Task: estimate the DFT-LDA result for tetragonal AuAg8 (I4/mmm) (remark: doubtful: the k-mesh, or the interpolation on it, may be too coarse).
Answer: average DOS within approximately ±0.2 eV of the Fermi level 0.258 states/eV per atom

Task: estimate the DFT (PBEsol) result for the (010) surface of Pt7Cu5 (C2/m) (8.1 Å film).
Answer: average DOS within approximately ±0.2 eV of the Fermi level 1.203 states/eV per atom

Q: What does HSE06 hybrid DFT give for monoclinic La3In2Ga2(010) surface (C2/m) (film thickness 4.1 Å)?
A: The average DOS within approximately ±0.2 eV of the Fermi level is 0.896 states/eV per atom.

Q: What does r2SCAN meta-GGA give for tetragonal Rh2Co3 (I4/mmm)?
A: The average DOS within approximately ±0.2 eV of the Fermi level is 1.107 states/eV per atom, the electron spin polarization in an energy window around EF is -33.96 % and the largest atomic spin magnetic moment is 2.021 Bohr magnetons.

Q: What does vdW-DF3-opt1 give for orthorhombic MoPd2(100) surface (Cmcm) (film thickness 12.3 Å)?
A: The average DOS within approximately ±0.2 eV of the Fermi level is 1.038 states/eV per atom.

Task: estimate the SOGGA result for monoclinic Sc6GeTe5(100) surface (C2/m) (film thickness 10.0 Å).
Answer: average DOS within approximately ±0.2 eV of the Fermi level 0.695 states/eV per atom

Task: estimate the HSE03+SOC result for the (110) surface of TaPt2 (I4/mmm) (7.2 Å film).
Answer: average DOS within approximately ±0.2 eV of the Fermi level 0.501 states/eV per atom

Q: What does DFT (PBEsol) give for the (110) surface of Ni5As (C2/m) (12.2 Å film)?
A: The average DOS within approximately ±0.2 eV of the Fermi level is 1.423 states/eV per atom.

Q: What does HSE06 hybrid DFT give for trigonal Pt2AuTe3(0001) surface (P-3m1) (film thickness 10.2 Å)?
A: The average DOS within approximately ±0.2 eV of the Fermi level is 0.226 states/eV per atom.

Q: What does DFT-LDA give for PdSe (P42/mmc)?
A: The average DOS within approximately ±0.2 eV of the Fermi level is 0.381 states/eV per atom and the average band velocity magnitude at EF is 2.398 10⁵ m/s.

Task: estimate the vdW-DF3-opt1 result for a (10-10) film of Sr2LaAg6 (~14 Å slab cut parallel to the {11-20} planes of the hexagonal parent structure).
Answer: average DOS within approximately ±0.2 eV of the Fermi level 0.535 states/eV per atom

Q: What does DFT (PBEsol) give for a (110) film of Ti4CuZn (about 10 Å thick, with Au for the outermost Cu)?
A: The average DOS within approximately ±0.2 eV of the Fermi level is 0.958 states/eV per atom, the electron spin polarization in an energy window around EF is 1.57 % and the largest atomic spin magnetic moment is 0.704 Bohr magnetons.

Task: estimate the DFT (PBEsol) result for orthorhombic NiTi(010) surface (Pnma) (film thickness 8.1 Å).
Answer: average DOS within approximately ±0.2 eV of the Fermi level 1.157 states/eV per atom

Task: estimate the r2SCAN meta-GGA result for tetragonal TiCu4(100) surface (I4/m) (film thickness 11.6 Å).
Answer: average DOS within approximately ±0.2 eV of the Fermi level 0.512 states/eV per atom

Task: estimate the HSE06 hybrid DFT result for monoclinic CoPt3Ni2 (C2/m).
Answer: average DOS within approximately ±0.2 eV of the Fermi level 0.243 states/eV per atom, electron spin polarization in an energy window around EF 1.95 % and largest atomic spin magnetic moment 2.409 Bohr magnetons

Task: estimate the r2SCAN meta-GGA result for monoclinic InAuAs2 (C2/m).
Answer: average DOS within approximately ±0.2 eV of the Fermi level 0.217 states/eV per atom and average band velocity magnitude at EF 9.347 10⁵ m/s

Q: What does r2SCAN meta-GGA give for orthorhombic WAg(100) surface (Cmme) (film thickness 6.3 Å)?
A: The average DOS within approximately ±0.2 eV of the Fermi level is 0.548 states/eV per atom.

Q: What does r²SCAN+D3(BJ) give for a sheet of rhombohedral Ta3CSe3 (R-3) (1-layer-thick film) (remark: doubtful: the average over energy may be far from the value at the Fermi level itself, and can even change the other way)?
A: The average DOS within approximately ±0.2 eV of the Fermi level is 0.362 states/eV per atom.

Q: What does r2SCAN meta-GGA give for TaV2Fe3 (P4/mmm)?
A: The average DOS within approximately ±0.2 eV of the Fermi level is 0.556 states/eV per atom.

Q: What does r²SCAN+D3(BJ) give for tetragonal Zr4NbPd3(110) surface (P4/mmm) (film thickness 9.6 Å)?
A: The average DOS within approximately ±0.2 eV of the Fermi level is 1.164 states/eV per atom.

Task: estimate the HSE06 hybrid DFT result for orthorhombic BaAsF(001) surface (Cmcm) (film thickness 10.7 Å).
Answer: average DOS within approximately ±0.2 eV of the Fermi level 0.135 states/eV per atom

Task: estimate the r2SCAN meta-GGA result for Ba2Sr3Ca4 (C2/m).
Answer: average DOS within approximately ±0.2 eV of the Fermi level 1.250 states/eV per atom

Task: estimate the LDA+SOC result for cubic VMnCoSi(110) surface (F-43m) (film thickness 4.0 Å).
Answer: average DOS within approximately ±0.2 eV of the Fermi level 0.976 states/eV per atom, largest atomic spin magnetic moment 0.205 Bohr magnetons and largest orbital moment magnitude on any atom 0.003 Bohr magnetons

Task: estimate the N12 result for tetragonal Ta2Nb5(110) surface (I4/mmm) (film thickness 4.6 Å).
Answer: average DOS within approximately ±0.2 eV of the Fermi level 1.510 states/eV per atom